r2SCAN meta-GGA predicts that B₂NP (Pmn2₁) has an electron effective mass of 0.61 electron masses.
r2SCAN meta-GGA predicts that LiTaF₆ (lithium hexafluorotantalate) (C2/m) (remark: doubtful) has an electron effective mass of 7.39 electron masses.
r2SCAN meta-GGA gives PbTa₂O₆ (lead metatantalate) (P4/mmm) (remark: doubtful) an electron effective mass of 0.47 electron masses.
HISS predicts that SrLiAs (P63/mmc) has an electron effective mass of 0.41 electron masses.
GGA-PBEsol predicts that LiAg₂Sc₃O₆ (C2/m) has an electron effective mass of 0.70 electron masses.
GGA-PBEsol gives BeZn₂SSe₂ (Imm2) an electron effective mass of 0.17 electron masses.
GGA-PBEsol predicts that LiSr2CuAs2 (P-6m2) (remark: doubtful) has an electron effective mass of 0.07 electron masses.
GGA-PBEsol predicts that RbAuSe (Cmcm) has an electron effective mass of 0.36 electron masses.
GGA-PBEsol predicts that Mg₃ZnSe₄ (P4̄3m) has an electron effective mass of 0.16 electron masses.
vdW-DF predicts that InZrF₅ (Imm2) (remark: doubtful) has an electron effective mass of 2.71 electron masses.
GGA-PBEsol gives BaCl₄ (P1̄) (remark: doubtful) an electron effective mass of 1.27 electron masses.
mBEEF predicts that Cs₂TeO₄ (cesium tellurate) (I4/mmm) (remark: doubtful) has an electron effective mass of 0.82 electron masses.
optPBE-vdW predicts that Li₃PSe₄ (lithium tetraselenophosphate) (I4̄2m) has an electron effective mass of 1.03 electron masses.
rVV10 predicts that C₂Br₄S₂ (P2₁/c) has an electron effective mass of 1.45 electron masses.
GGA-PBEsol gives In₄GaAsP₄ (Imm2) an electron effective mass of 0.04 electron masses.
r²SCAN-L predicts that RbHCl₂ (I4/mcm) has an electron effective mass of 0.44 electron masses.
r2SCAN meta-GGA gives CsRbP₂F₈ (C2) an electron effective mass of 1.39 electron masses.
GGA-PBEsol predicts that LiSnGaF6 (P312) has an electron effective mass of 0.64 electron masses.
r²SCAN+D4 predicts that RbLiCdSeS (C2221) has an electron effective mass of 0.24 electron masses.
r2SCAN meta-GGA gives Al₅P₄As (Imm2) (remark: doubtful) an electron effective mass of 0.32 electron masses.
GGA-PBEsol predicts that HgZn₂CdSSe₃ (Cm) has an electron effective mass of 0.05 electron masses.
GGA-PBEsol predicts that MgZn₅S₅Se (Cm) has an electron effective mass of 0.17 electron masses.
GGA-PBEsol gives scheelite LuNbO4 (I41/a) (remark: doubtful) an electron effective mass of 2.11 electron masses.
r2SCAN meta-GGA predicts that LaSbO₄ (lanthanum orthoantimonate) (I4₁/a) has an electron effective mass of 0.48 electron masses.